{"compound": "Al₆PAs₅", "space_group": "R3", "method": "PBEsol", "atomic volume [Å^3/atom]": 22.5}
{"compound": "Ti₄CoAg₈Al₃", "space_group": "P4/mmm", "system": "external pressure of 8 GPa", "method": "PBEsol", "remark": "doubtful", "net magnetization [μB/atom]": 0.02}
{"compound": "NiPtO₄", "space_group": "P-3m1", "system": "uniaxial strain ∥ [0001]: -3%", "method": "SCAN0", "theoretical energy band gap [eV]": 2.16}
{"compound": "LaScAl2O6", "space_group": "P-3m1", "method": "MACE-MPA-0 (machine-learned potential)", "atomic volume [Å^3/atom]": 12.0}
{"compound": "Hg₂SiSe₄", "space_group": "I-42m", "method": "HSE06", "theoretical density [g/cm^3]": 6.234, "mean nearest-neighbor separation [angstrom]": 2.392, "a [angstrom]": 6.133, "lattice constant c [angstrom]": 10.55, "average distance from the Se site to its first coordination shell [angstrom]": 2.278}
{"compound": "Ge2SSe", "space_group": "Pmc21", "method": "rev-vdW-DF2", "effective mass of electrons [m_e]": 0.24}
{"compound": "Hf₃Ta₂TiN₆", "space_group": "P3m1", "method": "MACE-MPA-0 (machine-learned potential)", "formation energy [eV per atom]": -1.54}
{"compound": "hafnium(IV) silicate", "space_group": "Cmmm", "method": "mBJ", "hole effective mass m_h* harmonically averaged over directions [m_e]": 1.944}
{"compound": "Ta₅Cr₄", "space_group": "I4/mmm", "system": "constrained to the Ta₅W₄ lattice", "method": "PBEsol+DMFT", "theoretical energy band gap [eV]": 0.00}
{"compound": "NiW", "space_group": "Pm-3m", "method": "r²SCAN", "remark": "doubtful: the cell is unstable against strain in DFT", "elastic stiffness constant C11 [GPa]": 159.2, "elastic stiffness constant C12 [GPa]": 341.8, "elastic stiffness constant C44 [GPa]": 74.26}
{"compound": "AgCu4CoSn2", "space_group": "Pmm2", "system": "-1% biaxial strain in the (010) plane", "method": "r²SCAN", "longest center-to-vertex distance in the Sn coordination polyhedron [angstrom]": 3.077, "relative change in the (010) interplanar spacing [%]": 2.139}
{"compound": "Rb₂SnBr₂I₂", "space_group": "I4/mmm", "system": "constrained to the Rb₂GeBr₂I₂ lattice", "method": "HSE06", "incompressibility [GPa]": 22}
{"compound": "Ag₆CdIn", "space_group": "P4/mmm", "method": "OFR2", "formation energy [eV per atom]": -0.05}
{"compound": "Mg3CrO6", "space_group": "R3", "method": "HSE06", "theoretical energy band gap [eV]": 2.03}
{"compound": "CsHgTlCl₆", "space_group": "P312", "system": "uniaxial strain ∥ [11-20]: +1%", "method": "mBJ", "effective mass of electrons [m_e]": 2.42}
{"compound": "ordered Hf₀.₇₅Ti₀.₂₅Fe₂", "space_group": "R3m", "system": "-0.75% equibiaxial strain in (10-10)", "method": "r²SCAN", "remark": "doubtful", "mean density of states in a window of roughly ±0.4 eV centred on E_F [states/eV per atom]": 0.510, "spin polarisation in the vicinity of the Fermi level [%]": -5.23, "highest spin moment of any atom [μB]": 2.472, "energy difference ΔE with respect to the unstrained lattice [meV/atom]": 1.596, "mean in-plane stress σ_∥ (positive = tensile) [GPa]": -2.460}